Calculated properties

compound & space group & case & functional & result \\
\hline
TiRuCoGe & F-43m, no. 216 & - & r²SCAN & lattice constant a 5.950 Å \\
Cr$_2$Mn & P-3m1, no. 164 & - & r²SCAN & lattice constant a 3.957 Å; lattice constant c 2.444 Å; density 7.965 g/cm³; mean distance to the nearest neighbour 2.420 Å; shortest distance between two atoms 2.415 Å \\
Rb$_2$NaCuF$_6$ & Fm-3m, no. 225 & zinc atom occupying a copper lattice site (Zn$_{Cu}$), site fraction 1/4 & r²SCAN & lattice constant a 8.363 Å; mean distance from the doped site to its 6 nearest neighbours 1.949 Å; change in volume per atom 0.637 % \\
LaZr$_8$ & I4/mmm, no. 139 & - & r²SCAN & lattice constant a 9.804 Å; lattice constant c 4.551 Å \\
Fe2Co3Ni2 & R3m & Rh substituting for Co (next to 9 Co and 3 Fe), 8.33% Rh & r²SCAN & lattice constant a 2.504 Å; lattice constant c 43.23 Å; mean distance from the doped site to its 12 nearest neighbours 2.527 Å; change in volume per atom 1.602 % \\
CaLaIr$_4$P$_4$ & P4/mmm, no. 123 & - & r²SCAN & lattice constant a 3.969 Å; lattice constant c 10.81 Å; density 10.45 g/cm³; mean distance to the nearest neighbour 2.529 Å; mean distance from P to its 4 nearest neighbours 2.380 Å \\
Ta$_2$TiO$_6$ & P4$_2$/mnm, no. 136 & - & r²SCAN & lattice constant a 4.781 Å; lattice constant c 9.099 Å; density 8.076 g/cm³; mean distance to the nearest neighbour 2.002 Å; shortest distance between two atoms 1.981 Å \\
hexagonal Ti$_3$Sn & - & tantalum atom occupying a tin lattice site (Ta$_{Sn}$), site fraction 1/6 & r²SCAN & lattice constant a 5.885 Å; lattice constant c 4.765 Å; mean distance from the doped site to its 12 nearest neighbours 2.884 Å; change in volume per atom 0.187 % \\